## Ca₂OSe [No. 122]
r2SCAN results
density: 3.335 g/cm³
mean distance to the nearest neighbour: 2.410 Å
lattice constant a: 6.632 Å
lattice constant c: 7.931 Å
mean distance from the Ca site to its 2 nearest neighbours: 2.244 Å

## Ti₃Ru [No. 71], (001) in-plane biaxial strain of -2%
HSE06 results
density of states within about 0.2 eV of the Fermi level: 0.738 states/eV per atom
mean Fermi velocity: 3.205 10⁵ m/s
energy relative to the unstrained cell: 13.89 meV/atom
mean in-plane stress, positive in tension: -7.147 GPa

## Y2C3N6 [C2/m]
PBEsol results
shear modulus (Hill average): 45.37 GPa
Young's modulus (Hill average): 119.5 GPa
Poisson's ratio (Hill average): 0.317
longitudinal speed of sound in a polycrystal: 6.851 km/s
transverse speed of sound in a polycrystal: 3.548 km/s

## BaYZn4 [Immm]
HISS results
remark: doubtful: it relaxed to a cell whose proportions differ from the given one's by over 8%
density of states within about 0.2 eV of the Fermi level: 0.617 states/eV per atom

## ordered Ta₀.₅Nb₀.₅Mo [No. 216]
rSCAN results
volume: 17 Å³/atom

## Sr2Ag3In [Cm], on the lattice of Ba2Ag3In
r2SCAN results
electron-phonon coupling constant λ: 0.480
electrons' mean free path at 300 K: 4.245 nm

## Zr2Nb2SnGe [Cmcm]
rVV10 results
remark: doubtful: it includes the strain energy of another functional's geometry
energy of mixing from ZrNbSn and ZrNbGe in the I4/mmm structure: 31.38 meV/atom

## β-niobium monohydride
PBEsol results
bulk modulus: 196 GPa